LaCuSb₂ (#129) by DFT-PBEsol => density 7.72 g/cm³, energy above competing phases -20 meV/atom, states at Fermi level 0.34 per eV per atom
LaO(O2) (Cmcm) by DFT-r2SCAN => density 5.76 g/cm³, energy above competing phases 59 meV/atom, cohesive energy 5.42 eV/atom
NaInP2S6 (R3) by r2SCAN+rVV10 => density 2.94 g/cm³, energy above competing phases -11 meV/atom, cohesive energy 3.59 eV/atom
GaS2 (P-4m2) by optB86b-vdW => density 3.24 g/cm³, energy above competing phases 254 meV/atom, states at Fermi level 0.41 per eV per atom
RaBiO₂(BO₃) (#190) by DFT-r2SCAN => density 7.38 g/cm³, energy above competing phases 55 meV/atom, cohesive energy 5.01 eV/atom
VCr2C2 (Cmcm) by DFT-r2SCAN => density 6.18 g/cm³, states at Fermi level 0.598 per eV per atom
NaTb2Mg2Zr4B10 (P-3m1) by r2SCAN+rVV10 => density 5.44 g/cm³, energy above competing phases 35 meV/atom, states at Fermi level 0.24 per eV per atom
Mg₁₀Hg₂B₁₈O₃₉ (#8) by DFT-r2SCAN => density 3.78 g/cm³, energy above competing phases 23 meV/atom, cohesive energy 6.10 eV/atom